Q: What does OFR2 give for tetragonal Nb₂Co₄AlGa (I-4m2, No. 119)?
A: The density of states within about 0.4 eV of the Fermi energy is 0.734 states/eV per atom.

Task: estimate the r²SCAN+D3(BJ) result for trigonal PtSSe (P3m1, No. 156) (at 1.5 GPa).
Answer: density of states within about 0.4 eV of the Fermi energy 0.199 states/eV per atom

Task: estimate the r²SCAN result for triclinic YAl₂Hf₃C₅N (P1, No. 1).
Answer: density of states within about 0.4 eV of the Fermi energy 0.399 states/eV per atom

Q: What does GGA-PBEsol give for rhombohedral C₃GeSi₁₀ (R3m, No. 160)?
A: The density of states within about 0.4 eV of the Fermi energy is 0.206 states/eV per atom.

Q: What does DFT-LDA give for monoclinic VWO₅ (C2/c, No. 15)?
A: The density of states within about 0.4 eV of the Fermi energy is 0.368 states/eV per atom.

Q: What does GGA-PBEsol give for rhombohedral ScHf₃Co₈ (R3m, No. 160)?
A: The density of states within about 0.4 eV of the Fermi energy is 1.287 states/eV per atom.

Q: What does GGA-PBEsol give for tetragonal La₂CoPt₃Ge₄ (P-4m2, No. 115) (spins ferromagnetic)?
A: The density of states within about 0.4 eV of the Fermi energy is 0.547 states/eV per atom, the spin polarization ratio near the Fermi energy is -2.24 % and the maximum site-projected spin moment is 0.983 μ_B.

Q: What does r²SCAN give for orthorhombic MnPb₄ (Fmmm, No. 69) (remark: not the ground state)?
A: The density of states within about 0.4 eV of the Fermi energy is 0.580 states/eV per atom and the maximum site-projected spin moment is 3.932 μ_B.

Task: estimate the GGA-PBEsol result for orthorhombic TiNiPt₂AlGa (Pmm2, No. 25) (Pmm2 order with 100% unlike pairs).
Answer: density of states within about 0.4 eV of the Fermi energy 0.657 states/eV per atom and E − E(Pmm2 order, 0% unlike pairs) -7.220 meV/atom

Q: What does GGA-PBEsol give for tetragonal Ta₂Co₅NiAl₄ (I4/mmm, No. 139)?
A: The density of states within about 0.4 eV of the Fermi energy is 0.605 states/eV per atom, the G_Hill is 107.7 GPa, the polycrystalline Young's modulus (Hill) is 275.4 GPa, the second-order elastic constant C11 is 338.1 GPa, the second-order elastic constant C12 is 128.5 GPa and the second-order elastic constant C13 is 152.8 GPa.

Task: estimate the HSE result for tetragonal HfTaNb₂Ni₄Si₈ (I4mm, No. 107) (spins ferromagnetic).
Answer: density of states within about 0.4 eV of the Fermi energy 0.230 states/eV per atom, spin polarization ratio near the Fermi energy -17.71 % and maximum site-projected spin moment 0.581 μ_B

Task: estimate the GGA-PBEsol result for orthorhombic BaCaCu₄O₆ (Pmm2, No. 25).
Answer: density of states within about 0.4 eV of the Fermi energy 0.296 states/eV per atom

Q: What does rev-vdW-DF2 give for hexagonal ScBN₂ (P-6m2, No. 187)?
A: The density of states within about 0.4 eV of the Fermi energy is 0.309 states/eV per atom.

Task: estimate the r²SCAN-L result for trigonal W₂MoSiC₄ (P3m1, No. 156) (-3% biaxial strain in the (0001) plane, other dimensions held).
Answer: density of states within about 0.4 eV of the Fermi energy 0.478 states/eV per atom

Q: What does r²SCAN give for trigonal Ni₂Pd₄Au₃In₃ (P3m1, No. 156) (on the lattice of Ni2Pd4Cu3In3)?
A: The density of states within about 0.4 eV of the Fermi energy is 0.468 states/eV per atom.

Q: What does r²SCAN+D3(BJ) give for VPtS3Se (P3m1) (spins ferromagnetic)?
A: The density of states within about 0.4 eV of the Fermi energy is 0.351 states/eV per atom, the spin polarization ratio near the Fermi energy is 77.00 % and the maximum site-projected spin moment is 1.321 μ_B.